1. aluminum (Fm-3m), Al-site Hf at the energy barrier top for 1/6[11-2] shear on (111): DFT (r2SCAN) (remark: not checked against measurements) ΔE_seg (site adjacent to the fault plane, nearest position, negative = segregation favored) -0.191 eV, change in fault energy per 1% of sites, estimated for a dilute random solid solution -9.6 mJ/m²
2. CpAl(N(CH3)2)2 on Al/Rh-terminated RhAl(110): r²SCAN+rVV10//rev-vdW-DF2 (remark: the same calculation in rev-vdW-DF2 missed its lab check on binding energies; some starts fell apart, so it may be short-lived) harmonic ΔG_ads at 200 °C, 10 Pa -1.59 eV, harmonic ΔG_ads at 300 °C, 10 Pa -1.22 eV, harmonic ΔG_ads at 400 °C, 10 Pa -0.86 eV
3. VSi2 (P6222), (11-22) surface, outer planes as cut: VSi2/VSi2/VSi/Si at depths of 0.0/0.3/1.5/1.6 Å: rev-vdW-DF2 (remark: not checked against measurements) work function Φ 4.6 eV [measured: VSi2 (P6222): work function 3.2 eV (298 K)]
4. beta-Si3N4 (P63/m), B on Si's site next to interstitial H, charge -1, spin 1/2, about C1 symmetry: DD-PBE0 on HSE06 geometries (remark: this charge is never the stable one) integrated spin density summed over all B sites 0.00 electrons, integrated spin density summed over all H sites 0.80 electrons, integrated spin density summed over all N sites 0.20 electrons, integrated spin density summed over all Si sites 0.00 electrons